First-principles data

## L21 Cu2MnAl
r2SCAN+DMFT at 600 K with a fixed double counting results
resistivity change with the assumed scattering rate scaled by 0.1: 2 %
paramagnetic PF (DMFT, 600 K): 1.4 μW/(cm K²)
κe(600 K) from paramagnetic DMFT: 10.2 W/m-K

## La-Rh-Cu compound La2Rh5Cu5 in Pmmm
r²SCAN results
modulus of elasticity in shear: 60 GPa
elastic modulus (E): 159 GPa

## Ag2HgSiSeS3 in Pc, (010) surface
r²SCAN results
surface energy γ: 0.2 J/m²

## Cu2BeGeTe4 in I-4
r2SCANh results
formation enthalpy: -0.3 eV atom⁻¹

## YAuZn4 in P-6m2
r²SCAN results
volumetric mass density: 8.77 g/cm3
decomposition energy (negative if stable): 17 meV atom⁻¹
cohesive energy: 2.67 eV atom⁻¹
electronic density of states at the Fermi level N(EF): 0.33 per eV per atom

## Cu2Ga2Te3S in C2
r2SCAN, on the structure from HSEsol results
high-frequency dielectric constant calculated with r2SCAN: 10.36

## Hf2ZrZnN (hafnium zirconium zinc nitride) in Cmcm
r²SCAN results
formation enthalpy: -1.0 eV atom⁻¹

## βII-lithium zinc silicate
r²SCAN results
modulus of elasticity in shear: 53 GPa
elastic modulus (E): 135 GPa

## LiMnTiO4 in Imma, gap: HSE06, wavelength: 589, thickness: 50
r2SCAN+U with independent particles and HSE06's gap, at 589 nm results
real part of the refractive index at 589 nm (provided the direct gap exceeds the photon energy): 2.22
double refraction at 589 nm (if that is longer than the direct-gap wavelength): 0.255

## AuTaO4 (gold tantalum oxide) in P-1, temperature: 300, grain: 20
Boltzmann equation in PET-OMat, on a structure that the potential relaxed and DFT didn't results
average lattice thermal conductivity at 300 K for a grain size of 20 nm (BTE, machine-learning potential): 3.35 W/m-K

## Zr2SiSb3 in P-4m2
r²SCAN results
volumetric mass density: 7.18 g/cm3
decomposition energy (negative if stable): 13 meV atom⁻¹
cohesive energy: 4.58 eV atom⁻¹
electronic density of states at the Fermi level N(EF): 0.27 per eV per atom

## Na2MnCl4 (sodium manganese chloride) in Pbam
HSE results
theoretical minimum direct band gap: 5.38 eV